DFT results

When Cs2 Gd1 S4 Sc1 (P-3m1, No. 164) is calculated with r²SCAN+rVV10, the electron DOS mass mde is 1.3 m_e, the electron effective density of states (Nc) at 300 K is 3.8e+19 cm^-3, the splitting between the lowest CB and the next like-spin CB is 0.01 eV, the hole effective mass is 2.0 m_e, the mh* (DOS) is 5.4 m_e and the effective DOS Nv (T = 300 K) is 3.2e+20 cm^-3.
When Cl6 Rb1 Sn1 Tm1 (P312, No. 149) is calculated with r²SCAN+rVV10, the electron DOS mass mde is 2.4 m_e, the electron effective density of states (Nc) at 300 K is 9.2e+19 cm^-3, the E_CB2 − E_CB1 is 0.32 eV, the hole effective mass is 7.7 m_e, the mh* (DOS) is 8.0 m_e and the effective DOS Nv (T = 300 K) is 5.7e+20 cm^-3.
When Rb3Sc2CrS6 (C2/m) is calculated with r2SCAN meta-GGA, the electron DOS mass mde is 2.8 m_e, the electron effective density of states (Nc) at 300 K is 1.2e+20 cm^-3, the splitting between the lowest CB and the next like-spin CB is 0.01 eV, the energy separation to the opposite-spin conduction band minimum is 0.10 eV, the hole effective mass is 1.4 m_e and the mh* (DOS) is 1.9 m_e.
We ran r²SCAN+rVV10 on Cl6 Cs2 Ru1 Tl1 (Fm-3m, No. 225) and found that its electron DOS mass mde is 4.7 m_e, its electron effective density of states (Nc) at 300 K is 2.6e+20 cm^-3, its splitting between the lowest CB and the next like-spin CB is 1.07 eV, its energy separation to the opposite-spin conduction band minimum is 0.91 eV, its hole effective mass is 5.7 m_e and its mh* (DOS) is 5.3 m_e.
When C18H14BrNO (P21) is calculated with r²SCAN+rVV10, the electron DOS mass mde is 5.6 m_e, the electron effective density of states (Nc) at 300 K is 3.3e+20 cm^-3, the E_CB2 − E_CB1 is 0.00 eV, the hole effective mass is 2.0 m_e, the mh* (DOS) is 5.8 m_e and the effective DOS Nv (T = 300 K) is 3.5e+20 cm^-3.
When B2 Cl8 Li1 Rb1 (R-3, No. 148) is calculated with r2SCAN meta-GGA, the electron DOS mass mde is 7.0 m_e, the electron effective density of states (Nc) at 300 K is 4.7e+20 cm^-3, the E_CB2 − E_CB1 is 0.00 eV, the hole effective mass is 6.9 m_e, the mh* (DOS) is 17 m_e and the effective DOS Nv (T = 300 K) is 1.8e+21 cm^-3.
When F5 Fe3 O1 (C2/m, No. 12) is calculated with r²SCAN+U, the electron DOS mass mde is 22 m_e, the electron effective density of states (Nc) at 300 K is 2.7e+21 cm^-3, the splitting between the lowest CB and the next like-spin CB is 0.07 eV, the energy separation to the opposite-spin conduction band minimum is 1.93 eV, the mh* (DOS) is 26 m_e and the effective DOS Nv (T = 300 K) is 3.2e+21 cm^-3.
When FrAuNpSe3 (Cmcm) is calculated with r²SCAN+rVV10, the electron DOS mass mde is 6.2 m_e, the electron effective density of states (Nc) at 300 K is 3.8e+20 cm^-3, the splitting between the lowest CB and the next like-spin CB is 0.00 eV, the energy separation to the opposite-spin conduction band minimum is 0.88 eV, the hole effective mass is 1.1 m_e and the mh* (DOS) is 1.3 m_e.
We ran r²SCAN+rVV10 on Ba6 F3 N1 P2 (C2/m, No. 12) and found that its electron DOS mass mde is 0.85 m_e, its electron effective density of states (Nc) at 300 K is 2e+19 cm^-3, its E_CB2 − E_CB1 is 0.53 eV, its hole effective mass is 3.7 m_e, its mh* (DOS) is 6.4 m_e and its effective DOS Nv (T = 300 K) is 4.1e+20 cm^-3.
When Al2 Ca1 F8 (C2/c, No. 15) is calculated with r2SCAN meta-GGA, the electron DOS mass mde is 0.59 m_e, the electron effective density of states (Nc) at 300 K is 1.1e+19 cm^-3, the E_CB2 − E_CB1 is 1.49 eV, the hole effective mass is 7.2 m_e, the mh* (DOS) is 6.9 m_e and the effective DOS Nv (T = 300 K) is 4.5e+20 cm^-3.
When In2 S4 Sr1 (Cccm, No. 66) is calculated with r²SCAN+rVV10, the electron DOS mass mde is 0.32 m_e, the electron effective density of states (Nc) at 300 K is 4.6e+18 cm^-3, the E_CB2 − E_CB1 is 0.86 eV, the hole effective mass is 1.1 m_e, the mh* (DOS) is 2.2 m_e and the effective DOS Nv (T = 300 K) is 8.4e+19 cm^-3.
We ran r2SCAN meta-GGA on TlAgF5 (Immm) and found that its electron DOS mass mde is 3.1 m_e, its electron effective density of states (Nc) at 300 K is 1.4e+20 cm^-3, its splitting between the lowest CB and the next like-spin CB is 2.89 eV, its hole effective mass is 3.5 m_e, its mh* (DOS) is 7.3 m_e and its effective DOS Nv (T = 300 K) is 4.9e+20 cm^-3.
We ran r²SCAN+rVV10 on Ba5Ti2As6 (Pbam) and found that its electron DOS mass mde is 1.9 m_e, its electron effective density of states (Nc) at 300 K is 6.3e+19 cm^-3, its E_CB2 − E_CB1 is 0.00 eV, its hole effective mass is 1.1 m_e, its mh* (DOS) is 1.7 m_e and its effective DOS Nv (T = 300 K) is 5.6e+19 cm^-3.
When Br7 La2 Rb1 (Cmmm, No. 65) is calculated with r²SCAN+rVV10, the electron DOS mass mde is 36 m_e, the electron effective density of states (Nc) at 300 K is 5.4e+21 cm^-3, the E_CB2 − E_CB1 is 0.00 eV, the hole effective mass is 1.0 m_e, the mh* (DOS) is 2.8 m_e and the effective DOS Nv (T = 300 K) is 1.2e+20 cm^-3.
When Gd2 O9 W2 (P21/c, No. 14) is calculated with r2SCAN meta-GGA, the electron DOS mass mde is 8.4 m_e, the electron effective density of states (Nc) at 300 K is 6.1e+20 cm^-3, the splitting between the lowest CB and the next like-spin CB is 0.00 eV, the hole effective mass is 4.3 m_e, the mh* (DOS) is 8.0 m_e and the effective DOS Nv (T = 300 K) is 5.7e+20 cm^-3.
When Cu1 F1 Li2 O2 (C2/m, No. 12) is calculated with r2SCAN meta-GGA, the electron DOS mass mde is 6.1 m_e, the electron effective density of states (Nc) at 300 K is 3.7e+20 cm^-3, the E_CB2 − E_CB1 is 0.32 eV, the hole effective mass is 2.7 m_e, the mh* (DOS) is 5.2 m_e and the effective DOS Nv (T = 300 K) is 3e+20 cm^-3.